First-principles data

Formula	Symmetry	Theory	Electrical resistivity at 300 K [μΩ cm]
rhombohedral Ta6CN5	R32	PBEsol	22.9